DFT results

formula & symmetry & case & theory & remark & result \\
\hline
Na$_2$CeNdSe$_4$ & P2/m, #10 & - & r²SCAN+rVV10 shifted to the HSE06 gap & - & long-wavelength refractive index 2.19; optical permittivity ε$_{opt}$ 4.80; n(589 nm) 2.27; long-wavelength birefringence 0.111; birefringence value (Δn) at λ = 589 nm 0.133; energy at which direct absorption first reaches 1 per micrometre 2.84 eV \\
Sr$_2$CuZn$_2$P$_3$ & P6$_3$/mmc, #194 & negative charge carriers (e⁻) & r²SCAN + spin-orbit coupling & The undoped crystal's own electrons and holes change the coefficient by 10 μV/K or more up to 10¹⁹ per cm³ at 600 K and up to 10²⁰ at 900 K, and the second set's often at heavier doping and lower temperature too. Those values, of which some even have their sign reversed, hang on the gap, and on giving electrons and holes the same relaxation time. r2SCAN usually makes a gap too narrow. HSE06 gives these bands a gap of 0.81 eV & maximum PF/τ at room temperature with a Seebeck coefficient of at least 100 μV/K in magnitude 16 ×10¹⁰ W/(m K² s) \\